First-principles data

rSCAN predicts that Ti3Ru2Ir (I4/mmm, #139) (I4/mmm order with 56% unlike pairs) (remark: doubtful: it includes the strain energy of another functional's geometry) has a ΔE vs. P4/mmm order of -4.943 meV per atom. r2SCAN meta-GGA predicts that UAu2B2C (I4/mmm) has an enthalpy of formation of -0.10 eV atom⁻¹. r2SCAN meta-GGA gives BaWP3 (C2/m) a theoretical density of 5.359 g cm⁻³, a mean nearest-neighbour distance of 2.487 Å, a unit cell dimension a of 16.64 Å, a cell parameter along the b axis of 4.329 Å, a lattice parameter c of 7.164 Å and an angle β between the conventional lattice vectors a and c of 96.14 degrees. r2SCAN+D3(BJ) predicts that HfTiTe4 (Imma, #74) has a theoretical electronic band gap of 0.00 eV. HSE03 gives Zr4InSiC2 (P-6m2) a theoretical electronic band gap of 0.00 eV. SevenNet-l3i5 (machine-learned potential) predicts that Nb5W4Ta (P4/mmm, #123) (remark: without LO-TO splitting) has a top zone-centre optical mode of 215 1/cm. LAK predicts that Sc2SbSe (R-3m, #166) (on the lattice of Sc2SbTe) has a DOS within ~0.2 eV of EF of 0.548 states/eV per atom and an average vF of 4.588 10⁵ m/s. DFT (PBEsol) gives AIS (P3m1, #156) (on the lattice of AgInSe2) (remark: doubtful: the average over energy may be far from the value at the Fermi level itself, and can even change the other way) a DOS within ~0.2 eV of EF of 0.202 states/eV per atom.